Calculated properties

ScIn2AlN4 (P2/m), substitutional C on the N site (C_{N}) (next to 2 Al, 3 In and 1 Sc), substitution level 1/16; SevenNet-0 (machine-learned potential); ΔE_sub 1.53 eV
Ir6Al2B (Fm-3m), (111) face, film thickness 9.1 Å; GGA-PBEsol; E_surf 2.52 J m-2